DFT results

| Compound | Space group | Case | Theory | Remark | Direction-averaged hole mass mh (harmonic mean) [m_e] |
|---|---|---|---|---|---|
| monoclinic Sc2TaNbO8 | P2 | - | DFT-r2SCAN | doubtful | 2.626 |
| rhombohedral CdMnSeTe | R3m | - | DFT-PBEsol | not the ground state; doubtful: the gap is so narrow that the bands may be inverted | 0.119 |
| monoclinic MgCd2TeS2 | Cc | - | DFT-r2SCAN | doubtful | 0.771 |
| monoclinic YTaO4 (yttrium orthotantalate) | P21/c | - | DFT-PBE | - | 3.522 |
| monoclinic HfPtS2Se2 | Pm | sheet, 1-layer | optB88-vdW | - | 0.331 |
| monoclinic SnGe2N4 | P21/m | - | DFT-r2SCAN | doubtful | 5.250 |
| monoclinic InAl2GaO6 | Cm | - | PBE+D3(BJ) | - | 3.663 |
| rhombohedral ScInAl2N4 | R-3m | - | rev-vdW-DF2 | - | 0.682 |
| BiSbTe3 | R3m | sheet, 3 layers | DFT (LDA) | - | 0.447 |
| orthorhombic HfGeSi2O8 | Pmmm | - | LAK | - | 1.786 |
| β-MgCl2 | P-3m1 | - | DFT (LDA) | - | 1.142 |
| 1T-SnSSe | - | sheet, 4L | PBE+D3(BJ) | - | 0.424 |
| β-divanadium pentoxide | - | - | rev-vdW-DF2 | - | 2.658 |
| trigonal Cs3P2Br9 | P-3m1 | - | DFT-PBEsol | - | 1.014 |
| monoclinic W3MoS4Te4 | Pm | - | r²SCAN+D3(BJ) | - | 1.079 |
| H4MgCdO4 | C2/m | - | PBE+D3(BJ) | doubtful | 1.207 |